Simulation summary

crystal, space group, case, method, remark, result
Mg3Ti4Al, "P4/mmm, no. 123", on the lattice of Mg3Sc4Al, HISS, -, electronic DOS in a window of about ±0.2 eV centered on the Fermi energy 0.534 states/eV per atom; spin polarisation near the Fermi level 5.97 %; highest spin moment of any atom 1.629 μB
Hf2GaN, "P63/mmc, no. 194", +1.5% uniaxial strain along [1-100], HSE, doubtful, electronic DOS in a window of about ±0.2 eV centered on the Fermi energy 0.264 states/eV per atom